First-principles data

optB86b-vdW+U gives VSnO4 [I41md] (remark: doubtful: it includes the strain energy of another functional's geometry) an enthalpy of mixing ΔH_mix from the P42/mnm end members SnO2 and VO2 of -49.83 meV per atom. HSE06 predicts that V3SnO8 [Immm] (remark: doubtful: the cell and its end members may not have kept one structure) has an enthalpy of mixing ΔH_mix from the P42/mnm end members SnO2 and VO2 of -17.59 meV per atom.